{"compound": "amorphous As6Te50Se44", "method": "r2SCAN+rVV10", "remark": "a learned potential made the glass", "density [g/cm³]": 5.163, "Young's modulus [GPa]": 16.5, "mean coordination": 2.20, "mean bond length [Å]": 2.614, "formation energy [eV/atom]": 0.0901}
{"compound": "amorphous silicon lanthanum oxide (La/(Si+La) = 0.25)", "method": "r2SCAN+rVV10", "remark": "a learned potential made the glass", "density [g/cm³]": 3.470, "Young's modulus [GPa]": 66.9, "mean coordination of the cations": 4.67, "mean bond length [Å]": 1.943, "formation energy [eV/atom]": -3.18}
{"compound": "amorphous Si50B40Li10 oxide", "method": "r2SCAN+rVV10", "remark": "a learned potential made the glass", "density [g/cm³]": 2.121, "Young's modulus [GPa]": 49.6, "mean coordination of the cations": 3.61, "mean bond length [Å]": 1.578, "formation energy [eV/atom]": -2.76}
{"compound": "amorphous Zn54Sn46 oxide", "method": "r2SCAN+rVV10", "remark": "a learned potential made the glass", "density [g/cm³]": 6.243, "Young's modulus [GPa]": 115, "mean coordination of the cations": 5.16, "mean bond length [Å]": 2.045, "formation energy [eV/atom]": -1.67}